DFT results

r2SCAN run on trigonal Rb2PtC2(11-20) [P-3m1], d_slab = 8.2 Å finished: ionization potential (IP) = 2.3 eV